Calculated properties

Crystal  Case  Method  Length of the additional Rh-Ge bond between the two reactants [angstrom]  MBO of the extra Rh–Ge bond between the two reactants  Length of the additional Rh-H bond between the two reactants [angstrom]  MBO of the extra Rh–H bond between the two reactants  Hirshfeld charge of the first reactant fragment [e]  net spin population on the first reactant fragment
product complex for the gas-phase abstraction reaction RhCl3 + GeH3 → RhCl2 + GeH3Cl  doublet state  ωB97X-D3(BJ)  2.41  0.56  1.69  0.44  -0.30  1.00